Formula	Case	Theory	Remark	¹⁷O quadrupolar coupling constant C_Q [MHz]
a-InGaZnO$_{4}$ cooled at a rate of 3 × 10¹² K/s	O atom (bonded to 2 In and 2 Ga; 3.98 Å from the defect) at interstitial H (charge +1; as a hydroxyl; nearest metals Ga at 2.3 Å, In at 2.5 Å, In at 2.8 Å, In at 3.1 Å and Zn at 3.2 Å)	LAK on r²SCAN geometries	such values missed their lab check; a learned potential made the glass	-2.03